Computed values

F2MnO4V2 (space group P42/mnm) by r²SCAN+U => magnetic moment 0.78 μB/atom